DFT results

Within PBEsol, TiAl2SrO6 [No. 155] is found to have a formation energy of -2.93 eV per atom.
A nanosheet of NiSe (+2% in-plane biaxial strain) was studied in LDA, where its work function equals 4.80 eV.
Within rev-vdW-DF2, NiCoSbI [No. 156] is found to have a formation energy of 0.06 eV per atom.
Within PET-OMat-S (machine-learned potential), NiCuV [No. 44] is found to have a lowest optical phonon at the zone centre (negative if imaginary) of 162.3 cm⁻¹.